AmCrO4 [No. 141] by r2SCAN+U -> nearest-neighbour Cr–O distance 1.70 angstrom, nearest-neighbour Am–O distance 2.35 angstrom
Sc6CuSe5 [No. 12] by r2SCAN -> nearest-neighbour Cu–Sc distance 2.57 angstrom, nearest-neighbour Sc–Se distance 2.73 angstrom
WVP2 [No. 164] by r2SCAN -> nearest-neighbour V–P distance 2.38 angstrom, nearest-neighbour W–P distance 2.46 angstrom
LaSr2RbBr8 [No. 10] by r2SCAN+rVV10 -> nearest-neighbour La–Br distance 2.92 angstrom, nearest-neighbour Sr–Br distance 2.99 angstrom, nearest-neighbour Rb–Br distance 3.25 angstrom
In3RhSc3Si2 [No. 189] by r2SCAN -> nearest-neighbour In–Si distance 2.66 angstrom, nearest-neighbour Rh–In distance 2.71 angstrom, nearest-neighbour Sc–Rh distance 2.85 angstrom
ZnRuY2C [No. 123] by r2SCAN -> nearest-neighbour Ru–C distance 1.94 angstrom, nearest-neighbour Y–C distance 2.48 angstrom, nearest-neighbour Y–Zn distance 3.14 angstrom
Ga2AuHf [No. 123] by r2SCAN -> nearest-neighbour Au–Ga distance 2.87 angstrom, nearest-neighbour Hf–Ga distance 2.87 angstrom
Sr2PdCu3Sn4 [P-4m2] by r2SCAN -> nearest-neighbour Cu–Sn distance 2.61 angstrom, nearest-neighbour Pd–Sn distance 2.65 angstrom, nearest-neighbour Sr–Pd distance 3.46 angstrom
LaPd3Ga4 [P4/mmm] by r2SCAN -> nearest-neighbour Pd–Ga distance 2.53 angstrom, nearest-neighbour La–Pd distance 3.33 angstrom
Th2Au3Zn [Imm2] by r2SCAN -> nearest-neighbour Au–Zn distance 2.60 angstrom, shortest Au–Au distance 2.81 angstrom, nearest-neighbour Th–Au distance 3.14 angstrom
SrFr2F4 [No. 139] by r2SCAN -> nearest-neighbour Sr–F distance 2.38 angstrom, nearest-neighbour Fr–F distance 2.96 angstrom
PtCoBi2O8 [No. 65] by r2SCAN+U -> nearest-neighbour Co–O distance 1.98 angstrom, nearest-neighbour Pt–O distance 1.98 angstrom, nearest-neighbour Bi–O distance 2.09 angstrom